DD-r²SCAN gives carbon on the nitrogen site in beta-silicon nitride (N site surrounded by 3 Si atoms averaging 1.74 Å away, m_tot(q = 0) = 1 μB, m_tot(q = -1) = 0 μB, q = 0 not in its ground-state configuration) (remark: from an extrapolated curve; such barriers missed their lab check, and real ones can be far lower) a classical barrier to hole trapping by the defect in charge state -1, from configuration-coordinate curves of 1.13 eV. r2SCAN gives interstitial H in amorphous InGaZnO4 of low density (4.75 g/cm³) (charge -1, as a hydroxyl whose O is bonded to Ga at 1.88 Å, In at 2.14 Å, with the next O 1.59 Å from H) (remark: a learned potential made the glass; this method's wavenumbers just missed their lab check) a harmonic O–H stretch wavenumber of 2952 cm-1, a d(O–H) of 1.002 Å and a q_Bader(H) of 0.63 e. rev-vdW-DF2//r²SCAN+rVV10 gives the reaction [C5H6O2]H* + MoO2Cl2 → [C5H6O2]MoOCl2(OH)* at a full inhibitor layer of acetylacetone (enol) (bound by Hacac → C5H7O2* + ½ H2; 2.4 per nm²) on clean Pt(111) (A = 1.67 nm² per cell) (remark: not checked against measurements) an apparent barrier (transition state vs. separated reactants) of 0.09 eV, a barrier height measured from the adsorbed state of 0.70 eV and a ΔE_rxn (separated reactants → adsorbed products) of -0.68 eV. r²SCAN+rVV10 gives the reaction O-H* + HfCl4 → O-HfCl3* + HCl (first ligand exchange) on silanol-terminated SiO2(101) in the α-cristobalite structure, αOH = 4.9 OH/nm² (single silanols only) (A = 1.63 nm² per surface cell) a zero-point vibrational contribution to ΔE_ads in the pre-reaction state of 0.02 eV and a zero-point correction to ΔE_rxn, from the separated reactants to the separated products of -0.12 eV. rev-vdW-DF2 gives the reaction NiO(Cp)* → Ni(Cp)* + O* on Ni(111) a TS Ni···O distance (bond cleavage) of 2.37 Å, a magnitude of the imaginary frequency at the transition state in the rigid-slab approximation of 85 cm-1, a net atomic Bader charges summed over the adsorbate in the transition state of -0.59 e and a ZPE correction to Ea,fwd of 0.07 eV. r²SCAN-D4//ωB97X-D3(BJ) gives electron-impact ion-pair formation from gas-phase WF4(OH) yielding WF4⁺ and OH⁻ (remark: not checked against measurements) a 0 K thermochemical threshold energy of 11.21 eV. RPBE on r²SCAN geometries gives solute Ir atoms in scandium trialuminide (Pm-3m) (chemical-potential range limited by precipitation of the pure elements or by vacancies forming spontaneously, without other compounds as competing phases) (remark: the same calculation in r2SCAN missed its lab check) an equilibrium activation energy for diffusion by the Al vacancy mechanism, relative to its most stable site (Al-rich limit) of 3.11 eV and a Sc-rich equilibrium activation enthalpy of diffusion via V_Al, with its most stable site as the zero of energy of 2.53 eV. r2SCAN predicts that an unsupported 1.18-nm-thick nanosheet with (111) faces, made of molybdenum (Im-3m) (conduction along [1-21] at 300 K, 13 atomic planes thick) (remark: not checked against measurements) has a ballistic conductance per unit width of 7.23 G₀/nm, an area-normalized ballistic conductance of 0.473 ×10¹⁵ S/m², a ratio of ballistic conductance per cross-sectional area to that of the bulk of 0.397 and a conductivity ratio σ/σ_bulk assuming equal, constant relaxation times of 0.141. rev-vdW-DF2 predicts that SiFCH3/t-MoSi2(112) (Si-terminated) has a shortest Si(adsorbate)–Si(surface) bond length of 2.29 Å, a smallest bond length between Si of the adsorbate and Mo of the surface of 2.57 Å, a r(C–H) within the adsorbate of 1.10 Å, a r(C–Si) within the adsorbate of 1.87 Å and a r(Si–F) within the adsorbate of 1.63 Å. r²SCAN-D4//ωB97X-D3(BJ) gives the gas-phase EI fragmentation ZrF2(OH)2 + e⁻ → [ZrF(OH)2]⁺ + F + 2e⁻ (remark: not checked against measurements) a 0 K thermochemical threshold energy of 13.47 eV. optB88-vdW//rev-vdW-DF2 predicts that an adlayer of CoCp on Co(0001) (1.33 nm² cell) (remark: not checked against measurements; at best metastable in rev-vdW-DF2) has an average formation energy per adsorbate at a coverage of 3.8 nm⁻², relative to bulk Co and gas-phase CH4 and H2 of 5.44 eV. r²SCAN-D4//ωB97X-D3(BJ) gives gaseous Nb(NEt2) (name: (diethylamido)niobium) (remark: not checked against measurements) a vertical IP of 6.12 eV, a first adiabatic ionization energy (cation relaxes to a rearranged structure) of 5.75 eV, a vertical EA of 0.27 eV, an adiabatic electron affinity of 0.34 eV and an anion VDE of 0.35 eV. r2SCAN predicts that an In atom (neighbours O at 2.05, 2.06, 2.18, 2.18 and 2.21 Å; nearest metal In at 2.98 Å; 5.21 Å from the defect) at an O vacancy (charge +1; the missing O was bonded to 2 In and 2 Zn; nearest metals Zn at 1.7 Å, In at 2.1 Å, In at 2.2 Å, Zn at 2.9 Å and Zn at 3.4 Å) in amorphous 5:1:3 indium-gallium-zinc oxide (remark: not checked against measurements; a learned potential made the glass; the structure isn't a minimum in HSE06; it may ionize in a larger cell; this method's Ga and In couplings were 30 to 70% too small in two measured radicals; the isotropic part lacks core polarization; this form is never the stable one in HSE06) has an isotropic hyperfine constant A_iso of ¹¹⁵In of 118 MHz, a ¹¹⁵In hyperfine interaction along the principal axis of weakest coupling of 114 MHz, a ¹¹⁵In hyperfine interaction along the principal axis of second-strongest coupling of 115 MHz and a largest-magnitude principal value of the ¹¹⁵In hyperfine tensor of 125 MHz. scalar-relativistic PBE0 predicts that an isolated pair of neutral Ge and W atoms (lowest electronic state found, head-on collision, by centre-of-mass energy) (remark: not checked against measurements; lacks spin-orbit coupling, which matters here) has a r_min at 1 eV of 1.856 Å, a r_min at 3 eV of 1.768 Å, a r_min at 10 eV of 1.602 Å, a r_min at 30 eV of 1.391 Å and a r_min at 100 eV of 1.126 Å. r2SCAN predicts that an O atom (bonded to 2 Ga and 1 Zn; to 1 In, 2 Ga and 1 Zn without the defect; 3.10 Å from the defect) at interstitial H (charge -1; as a hydroxyl; nearest metals Ga at 2.4 Å, Zn at 2.5 Å, In at 3.1 Å, Ga at 3.4 Å and Zn at 3.7 Å) in amorphous In-Ga-Zn oxide (In:Ga:Zn = 1:3:2) (remark: such values missed their lab check; a learned potential made the glass; it may ionize in a larger cell; metals trap two of the electrons, and in HSE06 such forms are almost never as stable as charge +1) has a ¹⁷O quadrupole coupling constant (C_Q) of -5.55 MHz and a quadrupolar asymmetry parameter ηQ of 0.58. ωB97M-V//ωB97X-D3(BJ) gives gaseous BS (name: boron monosulfide) a S 3p contribution to the orbital from which the electron is removed in vertical ionisation of 76 %, a B 2p contribution to the orbital from which the electron is removed in vertical ionisation of 20 % and an rms radius of the orbital vacated by ionization without geometry relaxation of 1.3 Å.